First-principles data

With B2GP-PLYP-D3(BJ)//ωB97X-D3(BJ), we obtain for F⁻ formation from gaseous MoF₂(OH) by electron-induced ion-pair dissociation, leaving MoF(OH)⁺ (remark: not checked against measurements) a thermochemical threshold energy at 0 K of 9.94 eV.